Simulation summary

| Formula | Theory | Remark | Result |
|---|---|---|---|
| cyclo[CCCCHCH] adsorbed on Sc/Si-terminated ScSi(010) (axes c < a < b) | RPBE//rev-vdW-DF2 | the same calculation in rev-vdW-DF2 missed its lab check | formation energy (against CH4(g) and H2(g)) 7.36 eV |
| CH₂C(O)CHCO adsorbate on Ru(101̄1) | r²SCAN+rVV10//rev-vdW-DF2 | the same calculation in rev-vdW-DF2 missed its lab check | formation energy (against CH4(g), H2O(g) and H2(g)) 3.18 eV |